At the GGA-PBE level, a substitutional platinum dopant (PtRu) in face-centered cubic Ru (1/27 substitution) shows a lattice constant a of 3.815 Å, a mean distance from the doped site to its 12 nearest neighbours of 2.728 Å and a change in volume per atom of 0.418 %.